Simulation summary

compound	space group	functional	result
monoclinic intermetallic Y<sub>2</sub>Pt	C2/m	r²SCAN	ρλ product along the least favorable axis 57.3 ×10⁻¹⁶ Ω m²
rhombohedral intermetallic Zr<sub>2</sub>FeNi<sub>3</sub>	R-3m	r²SCAN	ħω_p (intraband, unscreened) 3.27 eV; smallest principal Drude plasma energy ħω_p 3.21 eV; energy of the lowest-lying plasmon 15.84 eV; −ε<sub>1</sub>/ε<sub>2</sub> at 633 nm 0.10; opaque-surface solar absorptance α<sub>sol</sub> 37 %; daylight transmittance of a 10 nm film 18 %